Calculated properties

compound & space group & system & method & remark & result \\
\hline
N8 Y5 Zr3 & R-3m & neutral missing Y atom (v$_{\mathrm{Y}}$) (site 2 of 3), supercell of 32 atoms & vdW-DF2 & - & average DOS within approximately ±0.4 eV of the Fermi level 0.138 states/eV per atom \\
As1 C2 Se1 Ti4 & P-6m2 & - & v2-sregTM & - & average DOS within approximately ±0.4 eV of the Fermi level 0.466 states/eV per atom \\
Ni3Ti-type TiPd$_3$ & - & - & LAK & doubtful: the average over energy may be far from the value at the Fermi level itself, and can even change the other way & average DOS within approximately ±0.4 eV of the Fermi level 0.483 states/eV per atom \\
Co1 Mo1 V2 & Fm-3m & neutral vanadium-on-Co antisite, supercell of 32 atoms & r2SCAN+rVV10 & - & average DOS within approximately ±0.4 eV of the Fermi level 0.765 states/eV per atom; degree of spin polarisation around E$_F$ 29.72 %; total magnetization of the cell 5.389 μB; maximum local spin moment 1.534 μB \\
Au1 Mg3 Zn8 & R3m & - & AM05 & - & average DOS within approximately ±0.4 eV of the Fermi level 0.253 states/eV per atom \\
dipalladium silicide & P31m & Li incorporated on the Pd sublattice (Li$_{\mathrm{Pd}}$) (4-fold site), 1 of 18 replaced & DFT-PBEsol & - & average DOS within approximately ±0.4 eV of the Fermi level 0.193 states/eV per atom \\
Ge2 Si2 Ti3 V1 & Pmmm & - & r2SCAN+SOC & - & average DOS within approximately ±0.4 eV of the Fermi level 0.579 states/eV per atom \\
Al1 S18 Ti17 & R3m & - & DFT-HSE06 & - & average DOS within approximately ±0.4 eV of the Fermi level 0.178 states/eV per atom \\
Rh7 Sb6 Yb4 & Im-3m & Pb incorporated on the Sb sublattice (Pb$_{\mathrm{Sb}}$), 1 of 24 replaced & DFT-PBEsol & doubtful: two programs disagree under PBEsol & average DOS within approximately ±0.4 eV of the Fermi level 3.825 states/eV per atom \\
La1 Se8 Zr4 & R-3m & S incorporated on the Se sublattice (S$_{\mathrm{Se}}$) (3-fold site), 1 of 16 replaced & vdW-DF-cx & - & average DOS within approximately ±0.4 eV of the Fermi level 0.436 states/eV per atom \\
Nb2 Re1 Se8 W1 & Pmm2 & Bi incorporated on the Re sublattice (Bi$_{\mathrm{Re}}$), 1 of 4 replaced & rVV10 & - & average DOS within approximately ±0.4 eV of the Fermi level 0.462 states/eV per atom; maximum local spin moment 0.000 μB \\
ZrTaSn2Se8 & P2/m & - & rev-vdW-DF2 & - & average DOS within approximately ±0.4 eV of the Fermi level 0.283 states/eV per atom \\
Mo1 Se1 Te3 Ti1 & P-1 & neutral Cu in an interstitial position (Cu$_{\mathrm{i}}$), supercell of 24 atoms & DFT-r2SCAN & doubtful: the average over energy may be far from the value at the Fermi level itself, and can even change the other way & average DOS within approximately ±0.4 eV of the Fermi level 0.478 states/eV per atom \\
L12 PdCu$_3$ & Pm-3m & - & LDA (VWN) & - & average DOS within approximately ±0.4 eV of the Fermi level 0.398 states/eV per atom \\
Hf2 Sb3 Zr3 & P6$_3$/mcm & Ta incorporated on the Hf sublattice (Ta$_{\mathrm{Hf}}$), 1 of 8 replaced & DFT-HSE06 & - & average DOS within approximately ±0.4 eV of the Fermi level 0.662 states/eV per atom \\
marcasite-type ruthenium dinitride & - & In incorporated on the Ru sublattice (In$_{\mathrm{Ru}}$), 1 of 8 replaced & OFR2 & - & average DOS within approximately ±0.4 eV of the Fermi level 0.362 states/eV per atom \\
YRh5SnP2 & P4/mmm & - & DFT-HSE06 & - & average DOS within approximately ±0.4 eV of the Fermi level 0.254 states/eV per atom \\
C2 Cr1 Mo1 & P6$_3$/mmc & Co incorporated on the Cr sublattice (Co$_{\mathrm{Cr}}$), 12.5% Co doping & DFT-PBEsol & - & average DOS within approximately ±0.4 eV of the Fermi level 0.560 states/eV per atom \\
Ga1 Mn2 Zn1 & P4/mmm & Al incorporated on the Ga sublattice (Al$_{\mathrm{Ga}}$), 1 of 8 replaced & BEEF-vdW & - & average DOS within approximately ±0.4 eV of the Fermi level 0.606 states/eV per atom; degree of spin polarisation around E$_F$ -38.80 %; total magnetization of the cell 44.28 μB; maximum local spin moment 2.841 μB \\
Ba1 Hf4 S8 & R-3m & - & r2SCAN+SOC & - & average DOS within approximately ±0.4 eV of the Fermi level 0.336 states/eV per atom \\
Co3 Ir2 & P-6m2 & Ni incorporated on the Ir sublattice (Ni$_{\mathrm{Ir}}$) (site 1 of 2), 8.33% Ni doping & DFT-PBEsol & - & average DOS within approximately ±0.4 eV of the Fermi level 1.227 states/eV per atom; degree of spin polarisation around E$_F$ -6.48 %; total magnetization of the cell 30.7 μB; maximum local spin moment 1.743 μB \\
In3 Sc1 Zr2 & Cmmm & - & DFT-PBEsol & - & average DOS within approximately ±0.4 eV of the Fermi level 0.804 states/eV per atom \\
Al1 Cr7 Ta3 V1 & P3m1 & neutral missing Cr atom (Va$_{\mathrm{Cr}}$) (site 1 of 3), supercell of 36 atoms & DFT-PBEsol & - & average DOS within approximately ±0.4 eV of the Fermi level 0.862 states/eV per atom \\
C4 Nb1 Ta3 & R-3m & Ti incorporated on the Ta sublattice (Ti$_{\mathrm{Ta}}$) (site 3 of 3), 5.56% Ti doping & DFT-r2SCAN & - & average DOS within approximately ±0.4 eV of the Fermi level 0.317 states/eV per atom \\